Calculated properties

compound & space group & method & enthalpy of formation [eV/atom] \\
\hline
Ca3PbSe4 & P2/c, monoclinic & r²SCAN & -1.90 \\
Y2Ni12P7 & P-6, hexagonal & r²SCAN+rVV10 & -0.82 \\
Y2CrO6 & P21/m, monoclinic & r²SCAN & -3.04 \\
NaNi2Al2Ge2SbO12 & P-1, triclinic & r²SCAN+U & -2.13 \\
Ac2B15 & R-3m & r²SCAN & -0.51 \\
Cs2Hg3C22 & Cmmm, orthorhombic & r²SCAN & -0.04 \\
B2 PdBe & - & r²SCAN & -0.58 \\
YHf2N3 & P63mc, hexagonal & PBEsol & -1.89 \\